Compound  Case  Theory  Remark  Result
β-Si3N4(0001) with 6.0 OH and 6.0 NH per nm², carrying the product of O-H* + MoCp2H2 → O-MoH(C5H5)2* + H2  reaction MoH(C5H5)2* + H2 → MoH2(C5H5)* + CpH, 1.50 nm² supercell  ωB97M-V//r2SCAN+rVV10  not checked against measurements; the slab has a lower form  activation barrier (from the adsorbed state) 2.68 eV; transition-state energy (relative to the separated reactants) 2.60 eV; reaction energy (from the separated reactants to the separated products) 1.60 eV
amorphous HfO₂ film surface with an areal OH density of 6.7/nm²  reaction C2H6ClOSi* + H* → C2H7ClOSi at a full inhibitor layer of dichlorodimethylsilane (bound by SiMe2Cl2 + H* → SiC2H6Cl* + HCl; 3.3 per nm²), 1.19 nm² supercell  optB88-vdW//r2SCAN+rVV10  r2SCAN+rVV10 missed its lab check on layers' densities and losses; one patch of a glass that a learned potential made; the saddle may be that of another motion  activation barrier 0.58 eV; largest barrier from a minimum on the path itself 0.77 eV
methylated amorphous SiO2 (a model of SiOCH), with 2.8 Si-CH3 and 1.4 OH per nm², carrying the product of O-H* + Ru(acac)2(CO)2 → O-Ru(acac)(CO)2* + Hacac  reaction Ru(acac)(CO)2* + H2 → RuH(CO)2* + Hacac, 1.45 nm² supercell  optB88-vdW//r2SCAN+rVV10  not checked against measurements; one patch of a glass that a learned potential made; the slab may have a lower form  activation barrier (from the adsorbed state) 0.86 eV; transition-state energy (relative to the separated reactants) 0.49 eV; reaction energy (from the separated reactants to the adsorbed products) -0.61 eV; reaction energy (from the separated reactants to the separated products) 0.97 eV; reaction energy (from the separated reactants to the separated products, with the surface annealed) 0.81 eV; desorption energy of the gaseous product 1.59 eV
TiN(111), with a full layer of O in the places of the next N, and H on one O in three, carrying the product of O-H* + RuCpEt(CO)2 → O-RuEt(CO)2* + CpH  reaction RuEt(CO)2* + H2 → RuH(CO)2* + C2H6, 0.93 nm² supercell  r2SCAN+rVV10  not checked against measurements; a higher saddle may lie on the way; the precursor's own reaction is doubtful  activation barrier (from the adsorbed state) 1.25 eV; transition-state energy (relative to the separated reactants) 1.14 eV